Simulation summary

Task: estimate the PBE+U result for La₄FeCoO₈ (Cmmm).
Answer: enthalpy of formation -3.01 eV/atom

Task: estimate the DFT-PBE result for BiRuO₃ (R3c) ((0001) plane strained biaxially by -1.2%).
Answer: N(E) within ~0.2 eV of E_F 0.721 states/eV per atom, energy relative to the unstrained structure 3.335 meV/atom and mean in-plane stress (negative in compression) -3.406 GPa

Task: estimate the DFT-r2SCAN result for RuCoIrPtSi₈ (Pmm2) ((001) plane strained biaxially by +2.4%).
Answer: N(E) within ~0.4 eV of E_F 0.288 states/eV per atom, energy relative to the unstrained structure 14.06 meV/atom and mean in-plane stress (negative in compression) 6.648 GPa

Task: estimate the PET-OMat-S (machine-learned potential) result for PbFe₂SnO₆ (Fm-3m).
Answer: bulk modulus 138 GPa